## hydroxylated monoclinic ZrO2(-111) surface (4.5 bridging OH/nm²), surface Zr atom (bonded to 6 O, and to N of the adsorbate; 1.4 Å below the adsorbate-free surface's top heavy atom; one of 2 alike) beside intact adsorbed Zr(NEtMe)4, coverage 0.75 per nm²
PBEsol ΔSCF on r2SCAN+rVV10 geometries results
remark: its lab check passed, but had no case like this; its calibration, in a metal, may not carry over; a bond of the surface opens; less sure for a transition metal in a compound
binding energy E_b of the zirconium 3d5/2 level with respect to the vacuum level of the surface without adsorbates (calibrated to one measured line): 185.69 eV